Cs2AlH4F in P4/mmm / HSE / atomic volume: 20.3 Å3/atom
Cu-Au-Ag-Zn compound CuAuAgZn4 in No. 10 / GGA-PBEsol / atomic volume: 15.1 Å3/atom